Computed values

DFT-r2SCAN run on Cs4Au6S5 [P31m] finished: refractive indices for light polarised (across c) = 2.172, refractive indices for light polarised (along c) = 1.936